Simulation summary

crystal; case; method; F_restoring on Cu at t = 13.99 fs [eV/Å]; F_restoring on Cu at t = 27.19 fs [eV/Å]; F_restoring on Cu at t = 40.39 fs [eV/Å]; F_restoring on Cu at t = 55.79 fs [eV/Å]; F_restoring on Cu at t = 73.39 fs [eV/Å]; F_restoring on Cu at t = 97.59 fs [eV/Å]
H/Cu(111) at a coverage of 4.6 atoms/nm²; recoil ejection of Cu from the surface, Cu launched straight out along the surface normal, E_recoil = 5.359 eV, 9×Cu-Cu + 2×Cu-H bonds, 0.91 Å under the highest atom, A = 0.66 nm², T = 0 K, one run; r²SCAN molecular dynamics; 0.73; 1.17; 1.73; 2.09; 2.20; 1.62